A15 IrTi3 (uniaxial [110] strain of +2.25%) was studied in r²SCAN, where its mass per unit volume equals 8.897 g/cm^3, its ⟨dNN⟩ equals 2.542 Å, its shortest Ir–neighbor distance in the first coordination shell equals 2.648 Å, its maximum distance from Ir to its first-shell neighbors equals 2.917 Å and its mean lateral strain ε_lat equals -0.823 %.
Within r²SCAN, Al2RuNiLa (P4/nmm) is found to have a mass per unit volume of 6.382 g/cm^3, a ⟨dNN⟩ of 2.592 Å, a lattice parameter along the a axis of 4.409 Å, a lattice parameter c of 9.441 Å and an Al-site bond distance averaged over the first neighbor shell of 2.474 Å.
Zr4C2PSe (P-6m2) was studied in r²SCAN, where its mass per unit volume equals 6.407 g/cm^3, its ⟨dNN⟩ equals 2.446 Å, its lattice parameter along the a axis equals 3.469 Å, its lattice parameter c equals 12.40 Å and its ⟨d⟩ from the Zr site to its 3 NNs equals 2.357 Å.
Within r²SCAN, ZnRhLa (P-62m) is found to have a mass per unit volume of 8.223 g/cm^3, a ⟨dNN⟩ of 2.804 Å, a lattice parameter along the a axis of 7.270 Å, a lattice parameter c of 4.066 Å and a Rh-site bond distance averaged over the first neighbor shell of 2.869 Å.
Within GGA-PBEsol, CoSrSb (P6_3/mmc) is found to have a mass per unit volume of 6.114 g/cm^3, a ⟨dNN⟩ of 2.769 Å, a lattice parameter along the a axis of 4.269 Å, a lattice parameter c of 9.235 Å and a ⟨d⟩ from the Co site to its 3 NNs of 2.465 Å.
Within r²SCAN, HZO (I4_1/a) is found to have a mass per unit volume of 8.302 g/cm^3, a ⟨dNN⟩ of 2.052 Å, a lattice parameter along the a axis of 5.066 Å, a lattice parameter c of 10.40 Å and a shortest Zr nearest-neighbor distance of 2.082 Å.
Within r²SCAN, WGeSi2O8 (P3) is found to have a mass per unit volume of 3.405 g/cm^3, a ⟨dNN⟩ of 1.650 Å, a lattice parameter along the a axis of 5.165 Å, a lattice parameter c of 9.301 Å and a ⟨d⟩ from the W site to its 4 NNs of 1.908 Å.
CuLi3Ir8Ge4 (I4/mmm) was studied in r²SCAN, where its mass per unit volume equals 15.18 g/cm^3, its ⟨dNN⟩ equals 2.553 Å, its lattice parameter along the a axis equals 5.988 Å, its lattice parameter c equals 11.67 Å and its ⟨d⟩ from the Cu site to its 8 NNs equals 2.561 Å.
Within GGA-PBEsol, FeCo (R-3m) is found to have a mass per unit volume of 8.762 g/cm^3, a ⟨dNN⟩ of 2.484 Å, a lattice parameter along the a axis of 2.490 Å, a lattice parameter c of 12.15 Å and a shortest Co nearest-neighbor distance of 2.484 Å. In experiments on FeCo (wairauite, Pm-3m), the density is 8.23 g/cm³ (calculated from X-ray cell).
Co2Fe3Ti2 (Cm) was studied in GGA-PBEsol (remark: doubtful), where its mass per unit volume equals 7.615 g/cm^3, its ⟨dNN⟩ equals 2.427 Å, its lattice parameter along the a axis equals 16.46 Å, its unit-cell parameter b equals 4.005 Å, its lattice parameter c equals 2.538 Å and its cell angle beta (conventional cell) equals 96.60 °.
Tl2GaFe3 (P4/mmm) was studied in GGA-PBEsol, where its mass per unit volume equals 11.60 g/cm^3, its ⟨dNN⟩ equals 2.600 Å, its lattice parameter along the a axis equals 3.141 Å, its lattice parameter c equals 9.372 Å and its ⟨d⟩ from the Tl site to its 8 NNs equals 2.833 Å.
Within GGA-PBEsol, Tl2LiMnH6 (P-3m1) is found to have a mass per unit volume of 6.830 g/cm^3, a ⟨dNN⟩ of 1.873 Å and a maximum distance from Tl to its first-shell neighbors of 2.780 Å.